Calculated properties

* clean silicon (001) 2×1 surface under an equibiaxial in-plane strain of +3.0%, reaction C (adatom) + Si (top layer) → C (top layer) + Si (adatom) (incorporation of an adatom), 2.51 nm² cell: r2SCAN+rVV10 (remark: not checked against measurements) incorporation energy (negative if favourable) -0.58 eV
* clean InN(10-10), reaction Zn (adatom) + In (top layer) → Zn (top layer) + In (adatom) (incorporation of an adatom), 1.61 nm² cell: RPBE//r2SCAN+rVV10 (remark: not checked against measurements) incorporation energy (negative if favourable) -0.81 eV
* clean Si(001)-2×1, strained by +1.5% in its plane, reaction Te (adatom) + Si (top layer) → Te (top layer) + Si (adatom) (incorporation of an adatom), 2.44 nm² cell: rev-vdW-DF2//r2SCAN+rVV10 (remark: not checked against measurements; includes a change in the dimers' buckling and spins) incorporation energy (negative if favourable) 0.50 eV
* clean Si(001)-2×1, strained by +1.5% in its plane, reaction Al (adatom) + Si (top layer) → Al (top layer) + Si (adatom) (incorporation of an adatom), 2.44 nm² cell: rev-vdW-DF2//r2SCAN+rVV10 (remark: not checked against measurements; includes a change in the dimers' buckling and spins) incorporation energy (negative if favourable) 0.17 eV
* clean Si(001)-2×1, strained by +3.0% in its plane, reaction Ge (adatom) + Si (top layer) → Ge (top layer) + Si (adatom) (incorporation of an adatom), 2.51 nm² cell: RPBE//r2SCAN+rVV10 (remark: not checked against measurements; includes a change in the dimers' buckling and spins) incorporation energy (negative if favourable) 0.05 eV
* AlN(10-10) clean surface, reaction Sc (adatom) + Al (top layer) → Sc (top layer) + Al (adatom) (incorporation of an adatom), 1.23 nm² cell: rev-vdW-DF2//r2SCAN+rVV10 (remark: not checked against measurements) incorporation energy (negative if favourable) -0.54 eV
* clean Si(001)-2×1, with its top layer of Ge, reaction Pb (adatom) + Ge (top layer) → Pb (top layer) + Ge (adatom) (incorporation of an adatom), 2.36 nm² cell: HSE06-D3(BJ)//r2SCAN+rVV10 (remark: not checked against measurements) incorporation energy (negative if favourable) 0.35 eV
* clean 2×1 Si(001) with all top-layer sites occupied by germanium, reaction Sb (adatom) + Ge (top layer) → Sb (top layer) + Ge (adatom) (incorporation of an adatom), 2.36 nm² cell: rev-vdW-DF2//r2SCAN+rVV10 (remark: not checked against measurements) incorporation energy (negative if favourable) -0.39 eV
* clean Si(001)-(2×1), reaction S (adatom) + Si (top layer) → S (top layer) + Si (adatom) (incorporation of an adatom), 2.36 nm² cell: RPBE//r2SCAN+rVV10 (remark: not checked against measurements) incorporation energy (negative if favourable) 0.54 eV
* clean silicon (001) 2×1 surface under an equibiaxial in-plane strain of −1.5%, reaction In (adatom) + Si (top layer) → In (top layer) + Si (adatom) (incorporation of an adatom), 2.29 nm² cell: RPBE//r2SCAN+rVV10 (remark: not checked against measurements) incorporation energy (negative if favourable) 0.79 eV
* clean Si(001)-2×1, with its top layer of Ge, reaction Ga (adatom) + Ge (top layer) → Ga (top layer) + Ge (adatom) (incorporation of an adatom), 2.36 nm² cell: HSE06-D3(BJ)//r2SCAN+rVV10 (remark: not checked against measurements) incorporation energy (negative if favourable) 0.14 eV
* clean Ge(001)-(2×1), reaction Sb (adatom) + Ge (top layer) → Sb (top layer) + Ge (adatom) (incorporation of an adatom), 2.56 nm² cell: HSE06-D3(BJ)//r2SCAN+rVV10 (remark: not checked against measurements) incorporation energy (negative if favourable) -0.27 eV
* clean silicon (001) 2×1 surface under an equibiaxial in-plane strain of +1.5%, reaction Sb (adatom) + Si (top layer) → Sb (top layer) + Si (adatom) (incorporation of an adatom), 2.44 nm² cell: RPBE//r2SCAN+rVV10 (remark: not checked against measurements) incorporation energy (negative if favourable) -0.11 eV
* clean Si(001)-2×1, with its top layer of Sb, reaction Ga (adatom) + Sb (top layer) → Ga (top layer) + Sb (adatom) (incorporation of an adatom), 2.36 nm² cell: RPBE//r2SCAN+rVV10 (remark: not checked against measurements) incorporation energy (negative if favourable) 0.08 eV
* clean Ge(001)-(2×1), reaction Te (adatom) + Ge (top layer) → Te (top layer) + Ge (adatom) (incorporation of an adatom), 2.56 nm² cell: RPBE//r2SCAN+rVV10 (remark: not checked against measurements) incorporation energy (negative if favourable) -0.21 eV
* InN(11-20) clean surface, reaction Be (adatom) + In (top layer) → Be (top layer) + In (adatom) (incorporation of an adatom), 1.40 nm² cell: rev-vdW-DF2//r2SCAN+rVV10 (remark: not checked against measurements) incorporation energy (negative if favourable) -2.39 eV
* clean Si(001)-(2×1), reaction As (adatom) + Si (top layer) → As (top layer) + Si (adatom) (incorporation of an adatom), 2.36 nm² cell: HSE06-D3(BJ)//r2SCAN+rVV10 (remark: not checked against measurements) incorporation energy (negative if favourable) -0.37 eV
* clean silicon (001) 2×1 surface under an equibiaxial in-plane strain of +3.0%, reaction P (adatom) + Si (top layer) → P (top layer) + Si (adatom) (incorporation of an adatom), 2.51 nm² cell: rev-vdW-DF2//r2SCAN+rVV10 (remark: not checked against measurements; a bare dimer is flat rather than buckled in some state; its electronic state is in doubt; on this stretched face a flat dimer may be lower) incorporation energy (negative if favourable) -0.20 eV
* clean AlN(10-10), reaction In (adatom) + Al (top layer) → In (top layer) + Al (adatom) (incorporation of an adatom), 1.23 nm² cell: RPBE//r2SCAN+rVV10 (remark: not checked against measurements; includes a rearrangement of the surface) incorporation energy (negative if favourable) 2.11 eV
* bare (110) face of InP, reaction Al (adatom) + In (top layer) → Al (top layer) + In (adatom) (incorporation of an adatom), 1.47 nm² cell: r2SCAN+rVV10 (remark: not checked against measurements) incorporation energy (negative if favourable) -1.10 eV
* clean AlN(10-10), reaction Be (adatom) + Al (top layer) → Be (top layer) + Al (adatom) (incorporation of an adatom), 1.23 nm² cell: RPBE//r2SCAN+rVV10 (remark: not checked against measurements) incorporation energy (negative if favourable) -0.77 eV
* GaN(10-10) clean surface, reaction Sc (adatom) + Ga (top layer) → Sc (top layer) + Ga (adatom) (incorporation of an adatom), 1.32 nm² cell: HSE06-D3(BJ)//r2SCAN+rVV10 (remark: not checked against measurements) incorporation energy (negative if favourable) -1.75 eV
* AlAs(110) clean surface, reaction Si (adatom) + Al (top layer) → Si (top layer) + Al (adatom) (incorporation of an adatom), 1.36 nm² cell: rev-vdW-DF2//r2SCAN+rVV10 (remark: not checked against measurements) incorporation energy (negative if favourable) -0.12 eV
* clean Si(001)-2×1, with its top layer of Sb, reaction Sn (adatom) + Sb (top layer) → Sn (top layer) + Sb (adatom) (incorporation of an adatom), 2.36 nm² cell: rev-vdW-DF2//r2SCAN+rVV10 (remark: not checked against measurements; includes a rearrangement of the surface) incorporation energy (negative if favourable) 0.65 eV
* AlN(10-10) clean surface, reaction Ge (adatom) + Al (top layer) → Ge (top layer) + Al (adatom) (incorporation of an adatom), 1.23 nm² cell: r2SCAN+rVV10 (remark: not checked against measurements) incorporation energy (negative if favourable) 1.31 eV
* clean silicon (001) 2×1 surface under an equibiaxial in-plane strain of −1.5%, reaction Bi (adatom) + Si (top layer) → Bi (top layer) + Si (adatom) (incorporation of an adatom), 2.29 nm² cell: rev-vdW-DF2//r2SCAN+rVV10 (remark: not checked against measurements) incorporation energy (negative if favourable) -0.17 eV
* AlAs(110) clean surface, reaction Ga (adatom) + Al (top layer) → Ga (top layer) + Al (adatom) (incorporation of an adatom), 1.36 nm² cell: rev-vdW-DF2//r2SCAN+rVV10 (remark: not checked against measurements; includes a rearrangement of the surface) incorporation energy (negative if favourable) 0.72 eV
* clean Ge(001)-2×1, reaction N (adatom) + Ge (top layer) → N (top layer) + Ge (adatom) (incorporation of an adatom), 2.56 nm² cell: rev-vdW-DF2//r2SCAN+rVV10 (remark: not checked against measurements; includes a rearrangement of the surface) incorporation energy (negative if favourable) -0.08 eV
* bare (110) face of InP, reaction Sb (adatom) + P (top layer) → Sb (top layer) + P (adatom) (incorporation of an adatom), 1.47 nm² cell: RPBE//r2SCAN+rVV10 (remark: not checked against measurements; includes a rearrangement of the surface) incorporation energy (negative if favourable) 0.36 eV
* GaN(11-20) clean surface, reaction In (adatom) + Ga (top layer) → In (top layer) + Ga (adatom) (incorporation of an adatom), 1.14 nm² cell: RPBE//r2SCAN+rVV10 (remark: not checked against measurements; includes a rearrangement of the surface) incorporation energy (negative if favourable) 1.05 eV
* clean Si(001)-2×1, with its top layer of Ge, reaction Te (adatom) + Ge (top layer) → Te (top layer) + Ge (adatom) (incorporation of an adatom), 2.36 nm² cell: RPBE//r2SCAN+rVV10 (remark: not checked against measurements; includes a rearrangement of the surface) incorporation energy (negative if favourable) -0.33 eV
* clean 2×1 Si(001) with all top-layer sites occupied by germanium, reaction As (adatom) + Ge (top layer) → As (top layer) + Ge (adatom) (incorporation of an adatom), 2.36 nm² cell: rev-vdW-DF2//r2SCAN+rVV10 (remark: not checked against measurements) incorporation energy (negative if favourable) -0.52 eV